Relaxed structures from a DFT study of the aqueous cleavage of the Y-O bond of Y(OH)2(H2O)-OSi(OH)3 (a cluster model of a silicate of Y) by OH⁻; 3 further explicit waters, hydrolysis

They can include metastable forms and fragments. Learned potentials proposed many of the starting structures.

The products' complex (14 H, 11 O, 1 Si and 1 Y atoms, charge -1, singlet), relaxed in B3LYP-D4 in a continuum of water:
27
pbc="F F F"
O 2.771 2.416 3.037
Si 1.661 1.605 2.129
O 0.184 2.253 2.395
O 1.761 0.062 2.654
O 2.077 1.736 0.55
Y -1.188 -0.675 -0.137
O -2.955 -1.918 0.163
O -1.743 0.969 1.265
O 0.306 -1.547 1.263
O -2.447 0.115 -2.1
O 1.798 -0.958 -2.476
O -0.335 -2.41 -1.689
O 0.34 0.74 -1.106
H 2.84 3.374 2.912
H -0.609 1.765 1.963
H 1.208 -0.616 2.119
H -3.797 -2.102 -0.27
H -2.474 0.831 1.883
H 0.789 -2.348 1.018
H -3.157 -0.449 -2.445
H 1.307 -0.239 -1.959
H 2.598 -1.145 -1.963
H -1.947 0.408 -2.879
H 0.496 -2.035 -2.084
H -0.903 -2.647 -2.437
H 0.018 1.443 -1.687
H 1.401 1.372 -0.121
